Fe3AlO6 in R3 was studied in r2SCAN+U, where its D_calc equals 4.95 g/cm³ and its energy relative to competing phases equals 26 meV atom⁻¹.

Rb2MnBr4 in I4/mmm was studied in r2SCAN+U, where its D_calc equals 3.70 g/cm³ and its energy relative to competing phases equals 7 meV atom⁻¹.

Y4Rh7Ge6 in I4/mmm was studied in r2SCAN, where its D_calc equals 8.29 g/cm³, its energy relative to competing phases equals 66 meV atom⁻¹, its crystal binding energy relative to isolated atoms equals 5.51 eV atom⁻¹ and its DOS(EF) equals 0.39 per eV per atom.

Within r2SCAN, NbPdP8 in P-31c is found to have a D_calc of 4.63 g/cm³, a crystal binding energy relative to isolated atoms of 4.13 eV atom⁻¹ and a DOS(EF) of 0.24 per eV per atom.